- TiN(001)–amorphous HfO₂–TiN(001) junction, O atom (bonded to 3 Hf at 2.06 to 2.07 Å; 4.1 Å into the amorphous HfO2 from the electrode's outer plane) in a stack: LAK ΔSCF on r²SCAN geometries (remark: atoms' shifts narrowly missed their lab check; one small model of the interface; the stack has a lower, rebuilt form; the shift's zero is unsure by a few tenths of an eV) core-level O 1s binding-energy shift (relative to the mean line 3 to 5.5 Å from the metal in the amorphous HfO2) -0.08 eV
- bare Co(0001), reaction CoCp2 → C10H9Co* + H* (by C-H scission; CoCp2 = bis(cyclopentadienyl)cobalt) at a full inhibitor layer of (dimethylamino)trimethylsilane (bound by SiMe3(NMe2) → SiC5H14N* + ½ H2; 2.0 per nm²), less one molecule per cell,, 1.47 nm² cell: r²SCAN+rVV10 (remark: its electronic state is in doubt) reacting C-H distance at the transition state 1.44 Å, reacting H-Co distance at the transition state 1.55 Å, reacting C-Co distance at the transition state 1.93 Å
- HCOOH on hydroxylated wz-ZnO(101̄0) (3.0 terminal OH, 3.0 bridging OH, 3.0 H₂O per nm²), coverage 0.75 per nm², reacted: split into CHO2 (on Zn) and H (on O), 1 O-H bond opened: r²SCAN+rVV10 (remark: not checked against measurements; other products may be lower) reactive adsorption energy from the gas (negative if exothermic) -1.16 eV
- amorphous SiO2 with 2.1 OSiMe3 and 2.1 OH per nm², surface O atom (bonded to 2 Si; 4.9 Å below the surface's top heavy atom; one of 17 alike): r²SCAN ΔSCF on r²SCAN+rVV10 geometries (remark: its lab check passed, but had no case like this; one small patch, and a learned potential made the glass; the surface is metastable, as it has a lower form) core-level O 1s binding energy (from the vacuum level, calibrated to one measured line) 537.47 eV, core-level O 1s binding-energy shift (relative to the substrate's own line) -0.11 eV, initial-state part of the O 1s shift (relative to the substrate's own line) -0.18 eV, final-state (screening) part of the O 1s shift (relative to the substrate's own line) 0.07 eV
- SiH₃CH₃ adsorbed on the Si-terminated TiSi(210) surface (b < c < a): rev-vdW-DF2 shortest bond from adsorbate Si to surface Ti 2.72 Å, shortest bond from adsorbate Si to surface Si 2.86 Å, shortest bond from adsorbate H to surface Ti 1.85 Å, C-H bond length within the adsorbate 1.10 Å, C-Si bond length within the adsorbate 1.89 Å, longest Si-H bond length within the adsorbate 1.64 Å
- reaction GeBr₂(g) → GeBr(g) + Br(g): ωB97M-V//ωB97X-D3(BJ) (remark: not checked against measurements) bond dissociation energy at 0 K 3.34 eV
- initially bare Si(111), with adatoms and rest atoms (2×2), after adsorbing 5.2 H per nm², 1.53 nm² cell: rev-vdW-DF2//r²SCAN+rVV10 (remark: a rebuilt layer, which a real surface needn't reach; r2SCAN+rVV10 missed its lab check on level shifts) shift of the vacuum level from the unmodified surface (against the potential deep in the slab) -0.09 eV
- IGZO (InGaZnO₄) (P2/m), oxygen–gallium divacancy, Ga and Zn ordered in rows, charge 0, spin 1/2, on the O site with 2 Ga and 2 Zn at a mean 1.99 Å, about C1 symmetry, nucleus: Zn with 4 O at 1.91 to 2.00 Å, 2.34 Å from the atom with the most spin: PBEsol on HSE06 geometries quadrupole coupling eQVzz/h of ⁶⁷Zn -13.8 MHz, net spin on the atom (in its Voronoi cell) 0.041 electrons
- Be/Ge co-substituted wurtzite AlN with cation-site fractions of 12.5% Be and 12.5% Ge, stress-free, one quasi-random Al36Be6Ge6N48 cell: r²SCAN (remark: the same calculation in r2SCAN+rVV10 missed its lab check) electromechanical coupling kt² 4.2 %
- Ca/Ti co-substituted wurtzite AlN with cation-site fractions of 8.33% Ca and 8.33% Ti, stress-free, one quasi-random Al40Ca4Ti4N48 cell, single domain: r²SCAN (remark: not checked against measurements) piezoelectric constant e33 1.62 C/m², piezoelectric constant e31 -0.52 C/m², piezoelectric constant e15 -0.30 C/m², piezoelectric constant e31,f of a clamped film -1.15 C/m²
- the aqueous cleavage of the Si-O bond of SiF3-OSi(OH)F2 (a cluster model of SiO2) by OH⁻, 3 further explicit waters, etchant at 1 mol/L, associative path: LC-ωPBE-D3(BJ)/SMD//B3LYP-D4 (remark: this method missed its lab check) Gibbs energy of the fourth transition state relative to the separated reactants (Si-O breaks and 3 H transfers, 25 °C) -40.7 kJ/mol, Gibbs energy of the product complex relative to the separated reactants (25 °C) -88.9 kJ/mol
- H₂S adsorbate on a clean RuAl(110) substrate, coverage 1.00 per nm², intact: rev-vdW-DF2 (remark: at best metastable, as a reacted form is lower in r2SCAN+rVV10) shortest bond from adsorbate S to surface Ru 2.33 Å
- seventh transition state in the aqueous cleavage of the Si-N bond of Si(NH2)3-N(CH3)SiH3 (a cluster model of SiCN) by acid hydrolysis with H3O⁺, 3 further explicit waters, etchant at 1 mol/L, associative path; at this point: Si-N breaks: ωB97M-V/SMD//B3LYP-D4 Si-N Wiberg bond order (bond to the leaving group) 0.12, intrinsic atomic orbital charge on the central Si 1.77 e, intrinsic atomic orbital charge on the leaving N -0.83 e
- an O vacancy with added 2 H near the interface of amorphous Al2O3 on amorphous In3GaZn2O8, 6.7 Å into the amorphous In3GaZn2O8 from interface 2: r²SCAN (remark: one site in one model; the defect moves or rebonds away from this site; a lower structure may be missing; the passivant doesn't stay bonded at the defect; an unsure charge correction; not checked against measurements) binding energy (positive if bound) relative to 2 separate atoms of interstitial H 5.3 Å into the amorphous In3GaZn2O8 (Fermi level at the VBM of amorphous In3GaZn2O8) -1.82 eV, binding energy (positive if bound) relative to 2 separate atoms of interstitial H 5.3 Å into the amorphous In3GaZn2O8 (Fermi level at mid-gap of amorphous In3GaZn2O8) -1.82 eV, binding energy (positive if bound) relative to 2 separate atoms of interstitial H 5.3 Å into the amorphous In3GaZn2O8 (Fermi level at the CBM of amorphous In3GaZn2O8) -1.82 eV
- isolated system of one neutral rubidium atom and one neutral barium atom, lowest electronic state found, spin-unrestricted: scalar-relativistic r²SCAN (remark: spin-contaminated, so the true ground state's may differ) net number of unpaired spins (0.6 Å apart) 1, net number of unpaired spins (2.2 Å apart) 1, net number of unpaired spins (2.4 Å apart) 1, net number of unpaired spins (2.6 Å apart) 1, net number of unpaired spins (2.8 Å apart) 1, net number of unpaired spins (3 Å apart) 1
- the gas-phase dissociative electron attachment e⁻ + Ru(CO)4(PMe3) → Ru(CO)3(PMe3)⁻ + CO: B2GP-PLYP-D3(BJ)//ωB97X-D3(BJ) (remark: not checked against measurements) thermochemical threshold energy at 0 K 0.25 eV